First-principles data

| Compound | System | Functional | Remark | Result |
|---|---|---|---|---|
| HF₂⁻ attack on a Sc(OH)F(H₂O)-OSc(OH)₂(H₂O) cluster representing Sc₂O₃ with Sc–O bond rupture in aqueous medium | 3 additional explicit waters, etchant concentration 1 mol/L, via initial coordination of the entering group to the metal | PBE0-D3(BJ)/SMD//B3LYP-D4 | this method missed its lab check; includes the metal's uptake of water; the metal may hold too few waters; forms with a further bridge, which can be much lower, were left out | ΔG‡ of TS4 (Sc–O bond scission) measured from the separated reactants at 25 °C -76.3 kJ mol⁻¹; Gibbs energy ΔG of the post-reactive complex relative to the reactants at infinite separation (25 °C) -100.0 kJ mol⁻¹ |
| gas-phase reaction Mo(N(CH3)2)4 + Si(NH2)4 → Mo(NHSi(NH2)3)(N(CH3)2)3 + HN(CH3)2 | second reactant: a molecular model of an amino group; surface modeled: silicon nitride | PW6B95-D3(BJ)//ωB97X-D3(BJ) | not checked against measurements; another of the model's groups binds in the highest saddle, which may lie too low | enthalpy barrier at 298 K with respect to the free reactants on the singlet potential energy surface 24.9 kJ mol⁻¹ |
| unmodified anatase TiO₂(001) | etch step COF2(g) → COF (on 1 O and 1 Ti) + F (on 1 Ti) (COF2 breaking its C-F bond), 1.28 nm^2 surface supercell | r²SCAN+rVV10 | the saddle covers only a later part of the step; the surface is metastable, as it has a lower form | F-C separation at the saddle point (bond broken in the reaction) 1.53 angstrom; ω_imag at the TS, lower bound on its absolute value 116 cm⁻¹ |
| the reaction WOCl4* → WCl4* + O* on Si-terminated tetragonal WSi2(112) precovered with 3.2 N(CH3)2 per nm² | 1.24 nm² cell | optB88-vdW//rev-vdW-DF2 | the same calculation in rev-vdW-DF2 missed its lab check on clean surfaces' barriers; the barrier may be far too high, as the path may not begin at the reactant's lowest pose; the surface itself rearranges; the path may rise further; any barrier to entering the layer is left out; only an estimate, as no saddle converged | apparent activation barrier, referenced to the gas-phase reactant -0.96 eV |